DFT results

intermetallic Cu$_{3}$Al$_{2}$ (space group R$\bar{3}$m, no. 166) was studied in DFT-r2SCAN, where its net magnetic moment μ equals 0.00 μB/atom.
Within r²SCAN+rVV10, IrVSb$_{4}$C$_{6}$O$_{6}$F$_{26}$ (space group P1, no. 1) (remark: the magnetic order is undecided) is found to have a net magnetic moment μ of 0.05 μB/atom.
Within r²SCAN+rVV10, intermetallic La$_{3}$Ni$_{3}$Bi (space group Cmcm, no. 63) is found to have a net magnetic moment μ of 0.00 μB/atom.
Within DFT-HSE06, KBiW$_{2}$O$_{8}$ (potassium bismuth tungsten oxide) (space group C2/c, no. 15) is found to have a net magnetic moment μ of 0.00 μB/atom.
Within r²SCAN+rVV10, CsCrO₃Cl (space group Pnma) is found to have a net magnetic moment μ of 0.00 μB/atom.
Bi$_{2}$O$_{2}$(SO$_{4}$) (space group C2/c, no. 15) was studied in DFT-HSE06, where its net magnetic moment μ equals 0.00 μB/atom.
Within DFT-r2SCAN, Mn₇AuN₂ (space group P4/mmm, no. 123) is found to have a net magnetic moment μ of 1.69 μB/atom.
Within r²SCAN+rVV10, LuYO$_{3}$ (lutetium yttrium oxide) (space group Pnma, no. 62) is found to have a net magnetic moment μ of 0.00 μB/atom.
Within DFT-r2SCAN, Ba$_{3}$Sm$_{2}$WO$_{9}$ (barium samarium tungsten oxide) (space group Immm, no. 71) (remark: 4f moments left out) is found to have a net magnetic moment μ of 0.00 μB/atom.
Within vdW-DF-cx, ZrFeP (zirconium iron phosphide) (space group Pnma, no. 62) is found to have a net magnetic moment μ of 0.00 μB/atom.
Within DFT-r2SCAN, Pr$_{3}$BiO$_{4}$Br$_{4}$ (space group Pmm2, no. 25) (remark: 4f moments left out) is found to have a net magnetic moment μ of 0.00 μB/atom.
Mg4TeSe3 (space group R3m) was studied in DFT-HSE06, where its net magnetic moment μ equals 0.00 μB/atom.
Ag$_{2}$CdSiSe$_{2}$S$_{2}$ (space group C2, no. 5) was studied in DFT-r2SCAN, where its net magnetic moment μ equals 0.00 μB/atom.
Within DFT-r2SCAN, Zr$_{2}$TaC$_{2}$ (zirconium tantalum carbide) (space group C2/c, no. 15) is found to have a net magnetic moment μ of 0.00 μB/atom.
Bi$_{6}$UO$_{12}$ (bismuth uranium oxide) (space group R$\bar{3}$, no. 148) was studied in DFT-r2SCAN, where its net magnetic moment μ equals 0.00 μB/atom.
TlZnF$_{3}$ (thallium zinc fluoride) (space group Pm$\bar{3}$m, no. 221) was studied in DFT-HSE06, where its net magnetic moment μ equals 0.00 μB/atom.